First-principles data

With PBE, we obtain for Se7S in I4/mmm, No. 139 (remark: doubtful: the cell and its end members may not have kept one structure) a ΔH_mix from the Cmmm end members S and Se of 4.098 meV per atom.